{"formula": "NaCa3Zr4N8", "sg": "R-3m", "xc": "r2SCAN", "remark": "the magnetic order is undecided", "highest magnetic moment on any atom [Bohr magnetons]": 0.12, "saturation magnetic polarisation J_s [T]": 0.04, "magnitude of the spin polarisation P at the Fermi energy [%]": 49}
{"formula": "VW4", "sg": "R-3m", "xc": "r2SCAN", "calculated band gap E_g [eV]": 0.00}
{"formula": "SrZn2Sb2(101)", "sg": "P4/nmm", "xc": "r²SCAN+rVV10", "E_vac − E_F [eV]": 3.12}
{"formula": "Y4NiN3", "sg": "Cmcm", "case": "spin-orbit: if heavy", "xc": "phonons alone in r²SCAN, at 300 K", "phonon contribution to the electrical resistivity at 300 K at the r2SCAN level, with any spin-orbit coupling (SOC) correction included [μΩ cm]": 30.12, "conduction-electron mean free path at 300 K calculated with r2SCAN plus any correction for spin-orbit interaction [nm]": 11.3}